When LiScSe2 (P-6m2) is calculated with DFT (PBEsol) (remark: doubtful), the conduction-band effective mass is 1.13 m_e.
When In2IBr (Amm2) (1 + 1 superlattice) is calculated with DFT (PBE), the conduction-band effective mass is 0.23 m_e.
When yttrium orthoscandate (YScO3) (P-3m1) (superlattice with 2/2 periodicity) is calculated with DFT (PBEsol), the conduction-band effective mass is 1.03 m_e.
When calcite-type gallium orthoborate is calculated with DFT (PBE), the conduction-band effective mass is 0.57 m_e.
When GaAlO3 (Cm) is calculated with r2SCAN meta-GGA, the conduction-band effective mass is 0.34 m_e.
We ran DFT (PBEsol) on ordered In0.75Al0.25P (Cm) and found that its conduction-band effective mass is 0.09 m_e.
We ran PBE+D3(BJ) on ordered Na0.5Li0.5Se (P6_3/mmc) and found that its conduction-band effective mass is 0.29 m_e.
When Mg3SSe2 (I-4m2) is calculated with r2SCAN meta-GGA, the conduction-band effective mass is 0.24 m_e.
When CsKAl2F8 (P-4m2) (superlattice with 2/2 periodicity) is calculated with DFT (PBEsol), the conduction-band effective mass is 0.55 m_e.
When cubic LaAlO3 (Pm-3m) is calculated with r2SCAN meta-GGA, the conduction-band effective mass is 0.55 m_e.
When NaLaSn2O6 (P4/mmm) is calculated with DFT-LDA, the conduction-band effective mass is 0.20 m_e.
We ran r2SCAN+D3(BJ) on Cs2AgAuO2 (Amm2) (2 + 2 superlattice) and found that its conduction-band effective mass is 0.95 m_e.
We ran DFT-LDA on Zn2SSe (P3m1) and found that its conduction-band effective mass is 0.14 m_e.
When CsSnClIBr (Pmmm) (superlattice with 1/1 periodicity) is calculated with r2SCAN meta-GGA, the conduction-band effective mass is 0.73 m_e.
We ran DFT (PBE) on Sn2SiGeC4 (P3m1) (superlattice with 1/1 periodicity) and found that its conduction-band effective mass is 0.33 m_e.
We ran optB88-vdW on ScIn2GaN4 (R-3m) and found that its conduction-band effective mass is 0.28 m_e.